Simulation summary

| formula | system | functional | hole mass (harmonic mean over directions) [m_e] | energy relative to the unstrained cell [meV/atom] | uniaxial stress, positive in tension [GPa] |
|---|---|---|---|---|---|
| bulk Janus 3R-MoSSe | +1% uniaxial strain parallel to [11-20] | GFN1-xTB (tight binding) | 1.132 | 0.750 | 1.256 |